Computed values

crystal	case	method	remark	result
surface-hydroxylated anatase TiO2(001) (4.7 OH_t/nm²)	reacted HF (split into F (on Ti) and H (on O)), 0.78 nm⁻² coverage	r2SCAN on r2SCAN+rVV10 geometries	the real surface's full reconstruction is left out; other products may be lower	shift of the vacuum level by the adsorbate (relative to the adsorbate-free surface) -0.48 eV
α-quartz SiO2(0001) with a surface F density of 9.7 nm⁻²	etch step (*O)2SiF2 + HF(g) + H2O(g) → (*O)SiF3 + *OH + H2O(g) (HF breaking the Si-O back bond, with H2O as the proton's relay), 1.44 nm² slab model	HSE06-D3(BJ)//r2SCAN+rVV10 with a ωB97M-V cluster correction	not checked against measurements; a better way to the gas may need less; a state may be no true minimum	desorption energy of the gaseous product 0.56 eV